{"formula": "monoclinic NiFe", "sg": "C2/m", "case": "uniaxially strained by +1.5% along [010]", "xc": "DFT (PBE)", "lattice constant a [Å]": 9.330, "unit-cell edge length b [Å]": 2.546, "length of lattice vector c [Å]": 4.349, "D_calc [g cm⁻³]": 8.320, "mean nearest-neighbour distance [Å]": 2.505, "minimum first-shell distance around Fe [Å]": 2.498, "expt.": "unstrained NiFe (tetrataenite, P4/mmm): density 8.275 g/cm³ (calculated from cell)"}
{"formula": "barium monoferrite (BaFe2S4)", "sg": "I4/m", "case": "-2% uniaxial strain along [100]", "xc": "DFT-LDA", "magnetic moment per atom [μB per atom]": 0.0}
{"formula": "tetragonal LaGeGa", "sg": "I-4m2", "case": "keeping the LaGeSi lattice", "xc": "DFT (PBEsol)", "density of electronic states g(E) within roughly 0.2 eV on either side of the Fermi level [states/eV per atom]": 0.394}
{"formula": "S", "sg": "P3121", "case": "+2.4% biaxial strain in the (11-20) plane", "xc": "HSE06@PBE", "calculated energy gap [eV]": 2.5, "expt.": "unstrained S (native sulfur, Fddd): band gap 2.6 eV (approximate)"}
{"formula": "half-Heusler MgPtSb", "sg": "F-43m", "xc": "DFT (PBE)", "volume per atom [Å³/atom]": 21}
{"formula": "CrBr3", "case": "sheet", "xc": "PW91", "electron affinity (EA) [eV]": 4.8}
{"formula": "RuCoSi4", "sg": "R-3m", "case": "at 6 GPa", "xc": "DFT (PBE)", "lattice constant a [Å]": 3.712, "length of lattice vector c [Å]": 20.39, "D_calc [g cm⁻³]": 5.576, "mean nearest-neighbour distance [Å]": 2.299, "minimum first-shell distance around Co [Å]": 2.249, "maximum distance from Co to its first-shell neighbors [Å]": 2.308}
{"formula": "cubic SnTiO3", "sg": "Pm-3m", "xc": "DFT (PBEsol)", "D_calc [g cm⁻³]": 5.999, "mean nearest-neighbour distance [Å]": 2.112, "lattice constant a [Å]": 3.902, "average Sn-site bond length (12 nearest neighbors) [Å]": 2.759}